{"compound": "sinoite (disilicon dinitride oxide)", "system": "interstitial Cr atom (Cr_i)", "method": "r²SCAN with HSE06 band edges", "remark": "a lower state may be missing", "highest stable defect charge state [e]": 2, "minimum stable charge state [e]": -3}
{"compound": "rhombohedral yttrium oxyfluoride", "system": "F-site As (As_F)", "method": "HSE06", "remark": "a further charge may be stable", "highest stable defect charge state [e]": 4, "minimum stable charge state [e]": -2}
{"compound": "c-indium(III) oxide", "system": "interstitial Al atom (Al_i)", "method": "r²SCAN with HSE06 band edges", "remark": "a further charge may be stable; a lower state may be missing", "highest stable defect charge state [e]": 3, "minimum stable charge state [e]": 0.00}
{"compound": "GeSi3", "space_group": "P-4m2", "system": "Sc on Ge's site, an ordered alloy", "method": "DD-RSH-CAM", "remark": "this method missed its lab check", "highest stable defect charge state [e]": 1, "minimum stable charge state [e]": -1}
{"compound": "rutile GeO2", "space_group": "P42/mnm", "system": "interstitial H", "method": "DD-RSH-CAM", "remark": "this method missed its lab check", "highest stable defect charge state [e]": 1, "minimum stable charge state [e]": 0.00}
{"compound": "zinc-blende GeSi", "space_group": "F-43m", "system": "Cu on Si's site", "method": "HSE06", "remark": "a lower state may be missing; a charge may not be stable; a further charge may be stable; this method missed its lab check", "highest stable defect charge state [e]": 1}
{"compound": "WO3", "space_group": "P21/c", "system": "F on O's site, on the 4e site with 2 W neighbours at a mean 1.91 Å", "method": "r²SCAN with HSE06 band edges", "remark": "a further charge may be stable; this method missed its lab check", "highest stable defect charge state [e]": 1, "minimum stable charge state [e]": 0.00}
{"compound": "cubic aluminum antimonide", "system": "Al-site La (La_Al)", "method": "r²SCAN+rVV10 with HSE06 band edges", "remark": "a charge may not be stable", "highest stable defect charge state [e]": 1, "minimum stable charge state [e]": 0.00}
{"compound": "3C-silicon carbide", "system": "C-site Rh (Rh_C)", "method": "HSE06", "highest stable defect charge state [e]": 1, "minimum stable charge state [e]": 0.00}
{"compound": "Sb_S defect in a free-standing 1T-HfS2 monolayer", "method": "dielectric-dependent range-separated hybrid r²SCAN", "remark": "a further charge may be stable", "most positive thermodynamically stable charge [e]": 2, "lowest stable charge state [e]": -1}
{"compound": "rhombohedral BTO", "system": "Ti-site C (C_Ti)", "method": "HSE06", "remark": "the carriers may be the host's own; a charge may not be stable", "highest stable defect charge state [e]": 4}
{"compound": "CuAu-ordered Ga0.5Al0.5As", "system": "Ga-site Ag (Ag_Ga), an ordered alloy", "method": "DD-RSH-CAM", "remark": "a charge may not be stable", "highest stable defect charge state [e]": 1}
{"compound": "gamma-indium monoselenide", "system": "interstitial Mo atom (Mo_i)", "method": "DD-RSH-CAM", "remark": "a lower state may be missing; a charge may not be stable; a further charge may be stable; this method missed its lab check", "highest stable defect charge state [e]": 3}
{"compound": "zinc-blende InSb", "space_group": "F-43m", "system": "interstitial Ru", "method": "r²SCAN+rVV10 with HSE06 band edges", "remark": "a lower state may be missing; a further charge may be stable; the guest may have taken a host atom's site; this method missed its lab check", "highest stable defect charge state [e]": 1}
{"compound": "rutile MgF2", "space_group": "P42/mnm", "system": "S on F's site", "method": "DD-RSH-CAM", "remark": "a lower state may be missing; the carriers may be the host's own; a charge may not be stable; a further charge may be stable; this method missed its lab check", "highest stable defect charge state [e]": 5}
{"compound": "ordered GeSe0.75S0.25", "space_group": "P-1, triclinic", "system": "interstitial Cu atom (Cu_i), an ordered alloy", "method": "HSE06", "remark": "a lower state may be missing; this method missed its lab check", "highest stable defect charge state [e]": 1, "minimum stable charge state [e]": 0.00}
{"compound": "ferroelectric orthorhombic zirconium dioxide", "system": "Zr-site P (P_Zr)", "method": "DD-RSH-CAM", "remark": "this method missed its lab check", "highest stable defect charge state [e]": 1, "minimum stable charge state [e]": -1}
{"compound": "tetragonal stannous oxide", "system": "Sn-site Hf (Hf_Sn)", "method": "r²SCAN+rVV10 with HSE06 band edges", "remark": "a further charge may be stable; this method missed its lab check", "highest stable defect charge state [e]": 1, "minimum stable charge state [e]": 0.00}
{"compound": "ordered Hf0.5Zr0.5O2", "space_group": "Cmmm, orthorhombic", "system": "Hf-site W (W_Hf)", "method": "r²SCAN with HSE06 band edges", "remark": "a further charge may be stable", "highest stable defect charge state [e]": 2, "minimum stable charge state [e]": -1}
{"compound": "corundum-type gallium(III) oxide", "system": "interstitial Ti atom (Ti_i)", "method": "DD-RSH-CAM", "remark": "a lower state may be missing; the guest may have taken a host atom's site; a further charge may be stable; this method missed its lab check", "highest stable defect charge state [e]": 4}
{"compound": "cubic perovskite STO", "system": "Sr-site Ni (Ni_Sr)", "method": "r²SCAN with HSE06 band edges", "remark": "this method missed its lab check", "highest stable defect charge state [e]": 2, "minimum stable charge state [e]": -1}
{"compound": "ZB indium(III) phosphide", "system": "interstitial C atom (C_i)", "method": "HSE06", "remark": "a lower state may be missing; this method missed its lab check", "highest stable defect charge state [e]": 2, "minimum stable charge state [e]": 0.00}
{"compound": "2H-aluminum nitride", "system": "interstitial H atom (H_i)", "method": "HSE06", "highest stable defect charge state [e]": 1, "minimum stable charge state [e]": -1}
{"compound": "wurtzite GaN", "space_group": "P63mc", "system": "W on Ga's site", "method": "r²SCAN with HSE06 band edges", "remark": "a further charge may be stable", "highest stable defect charge state [e]": 3, "minimum stable charge state [e]": 0.00}
{"compound": "zinc telluride", "space_group": "F-43m, cubic", "system": "Zn-site Si (Si_Zn)", "method": "HSE06", "highest stable defect charge state [e]": 2}
{"compound": "A-type lanthana", "system": "La-site Sb (Sb_La)", "method": "r²SCAN with HSE06 band edges", "remark": "a further charge may be stable", "highest stable defect charge state [e]": 2, "minimum stable charge state [e]": 0.00}
{"compound": "B-Nb2O5", "space_group": "C2/c", "system": "interstitial C", "method": "DD-RSH-CAM", "remark": "a further charge may be stable; a lower state may be missing; this method missed its lab check", "highest stable defect charge state [e]": 4, "minimum stable charge state [e]": 0.00}
{"compound": "cubic gallium(III) arsenide", "system": "Ga-site Bi (Bi_Ga)", "method": "HSE06", "highest stable defect charge state [e]": 2, "minimum stable charge state [e]": 0.00}
{"compound": "molybdenite (molybdenum disulphide)", "space_group": "P63/mmc, hexagonal", "system": "Mo-site Na (Na_Mo)", "method": "DD-RSH-CAM", "highest stable defect charge state [e]": 0.00}
{"compound": "hafnia", "space_group": "Pca21, orthorhombic", "system": "Hf-site Be (Be_Hf)", "method": "r²SCAN with HSE06 band edges", "remark": "a further charge may be stable", "highest stable defect charge state [e]": 0.00, "minimum stable charge state [e]": -2}
{"compound": "anatase titania", "system": "interstitial Mo atom (Mo_i)", "method": "r²SCAN with HSE06 band edges", "remark": "a lower state may be missing; a further charge may be stable", "highest stable defect charge state [e]": 6, "minimum stable charge state [e]": 1}
{"compound": "zinc-blende AlAs", "space_group": "F-43m", "system": "Au on Al's site", "method": "HSE06", "highest stable defect charge state [e]": 1, "minimum stable charge state [e]": -2}